Computed values

PdP3 (Im-3), r2SCAN structure; HSE06; ρ₀λ figure of merit in the constant-mean-free-path approximation 25.8 ×10⁻¹⁶ Ω m²
Li2La2Ge3 (Cmcm), r2SCAN structure, axes a < c < b; HSE06; (ρ₀λ)_a, constant mean free path 61.1 ×10⁻¹⁶ Ω m²; ρ₀λ product along b (constant mean free path approximation) 166 ×10⁻¹⁶ Ω m²; ρ₀λ product along c (constant mean free path approximation) 61.8 ×10⁻¹⁶ Ω m²; product of bulk resistivity and electron mean free path ρ_0λ (constant λ, conductivity averaged over directions) 77.7 ×10⁻¹⁶ Ω m²
HfSb (Cmcm), r2SCAN structure, axes a < b < c; PBEsol; (ρ₀λ)_a, constant mean free path 27.4 ×10⁻¹⁶ Ω m²; ρ₀λ product along b (constant mean free path approximation) 29.8 ×10⁻¹⁶ Ω m²; ρ₀λ product along c (constant mean free path approximation) 25.9 ×10⁻¹⁶ Ω m²; product of bulk resistivity and electron mean free path ρ_0λ (constant λ, conductivity averaged over directions) 27.6 ×10⁻¹⁶ Ω m²
B33 nitinol, r2SCAN structure, axes a < c < b; r2SCAN; (ρ₀λ)_a, constant mean free path 17.3 ×10⁻¹⁶ Ω m²; ρ₀λ product along b (constant mean free path approximation) 27.8 ×10⁻¹⁶ Ω m²; ρ₀λ product along c (constant mean free path approximation) 19.3 ×10⁻¹⁶ Ω m²; product of bulk resistivity and electron mean free path ρ_0λ (constant λ, conductivity averaged over directions) 20.6 ×10⁻¹⁶ Ω m²